Formula, System, Theory, Remark, Result
"acetic acid adsorbed on hydroxylated monoclinic HfO2(001), with 7.6 bridging OH per nm²", "molecular adsorption, coverage 0.95 nm⁻²", r2SCAN+rVV10, "at best metastable, as a reacted form is lower in r2SCAN+rVV10", distortion energy of the surface on adsorption 0.38 eV; adsorbate preparation energy 0.21 eV; interaction energy of adsorbate and substrate frozen in their adsorbed geometries -1.98 eV; change in nonlocal dispersion energy on adsorption -0.27 eV
SiH₄ adsorption complex on Si₀.₅Ge₀.₅(100)-(2x1) at an chlorine coverage of one atom per dimer atom, "molecular adsorption, coverage 0.82 nm⁻²", r2SCAN+rVV10, one random arrangement of the alloy, distortion energy of the surface on adsorption 0.00 eV; adsorbate preparation energy 0.00 eV; interaction energy of adsorbate and substrate frozen in their adsorbed geometries -0.14 eV; change in nonlocal dispersion energy on adsorption -0.09 eV; change in zero-point energy upon adsorption 0.02 eV; highest adsorbate harmonic frequency 2242 1/cm
MgCp2 adsorbed on bare Cu(111), "coverage 1.14 per nm², intact", r2SCAN+rVV10, "partly dissociated, with a bond stretched by over 18%; at best metastable, as a reacted form is lower in r2SCAN+rVV10", distortion energy of the surface on adsorption 0.16 eV; adsorbate preparation energy 2.84 eV; interaction energy of adsorbate and substrate frozen in their adsorbed geometries -3.94 eV; change in nonlocal dispersion energy on adsorption -0.84 eV
"PhSH adsorbed on Si(100)-(2×1), with one Cl on each dimer atom", "coverage 0.85 per nm², intact", r2SCAN+rVV10, -, distortion energy of the surface on adsorption 0.00 eV; adsorbate preparation energy 0.00 eV; interaction energy of adsorbate and substrate frozen in their adsorbed geometries -0.38 eV; change in nonlocal dispersion energy on adsorption -0.26 eV